According to r2SCAN, Ba2Au (space group Fm-3m) has a volume of 41.6 Å3/atom.